According to r²SCAN on HSE06 geometries, the nitrogen–vacancy complex (N_O–V_Mg) in rock-salt magnesium oxide (charge +1, spin 1, about Cs symmetry, nucleus: Mg with 5 O at 1.94 to 2.16 Å and 1 N at 2.17 Å, 2.17 Å from the atom with the most spin) has a ²⁵Mg quadrupolar coupling constant CQ of 3.64 MHz and a Voronoi atomic spin population ρ of 0.024 electrons.